Computed values

According to DD-PBE0 on HSE06 geometries, an interstitial Zr atom in c-silicon (charge 0, spin 1, about C3v symmetry, nucleus: Si with 4 Si at 2.33 to 2.49 Å and 1 Zr at 2.82 Å, 2.82 Å from the atom with the most spin, mean of 3 alike) (remark: the ground state is unsure; not fully relaxed) has a net spin within the atom's Voronoi cell of 0.068 electrons.